r²SCAN+rVV10 gives the reaction Si-O + H2O → Si-OH + H-O of one molecule with one Si-O bond in PSG with a 1:8 P:Si atomic ratio (modeled as Si32P4O74) (attack on Si bonded to 4 O, cleaving one typical 1.62 Å bond to O that bridges 2 Si at 148°) (remark: this method missed its lab check on reaction energies; the glass is a bond-switching model) a free energy of reaction (each gas at 1 bar, 25 °C) of 0.95 eV, a free energy of reaction (each gas at 1 bar, 400 °C) of 1.55 eV and a free energy of reaction (each gas at 1 bar, 900 °C) of 2.30 eV.
r²SCAN+rVV10 gives the reaction Si-O + H2O → Si-OH + H-O of one molecule with one Si-O bond in porous organosilicate glass (SiCOH) with a CH3:Si ratio of 2:3 (Si27C18O45H54 model) (for a single site chosen for its low-energy product, bond length 1.63 Å, the Si under attack bound to 3 O and 1 C and the departing O to 2 Si at 160° to that bond) (remark: this method missed its lab check on reaction energies; the glass is a bond-switching model) a free energy of reaction (each gas at 1 bar, 25 °C) of 0.19 eV, a free energy of reaction (each gas at 1 bar, 400 °C) of 0.81 eV and a free energy of reaction (each gas at 1 bar, 900 °C) of 1.60 eV.
r²SCAN+rVV10 predicts that the reaction Si-H + H2S → Si-SH + H2 of one molecule with one Si-H bond in hydrogenated amorphous silicon carbonitride (SiCN:H) with 39% H (modelled as Si36N22C28H54) (at one 1.5 Å bond picked as typical, with the attacked Si bonded to 1 H, 1 N and 2 C, and the leaving H to 1 Si) (remark: this method missed its lab check on reaction energies; the glass is a bond-switching model) has a free energy of reaction (each gas at 1 bar, with the by-product removed to the gas, 25 °C) of -0.55 eV, a free energy of reaction (each gas at 1 bar, with the by-product removed to the gas, 400 °C) of -0.41 eV and a free energy of reaction (each gas at 1 bar, with the by-product removed to the gas, 900 °C) of -0.29 eV.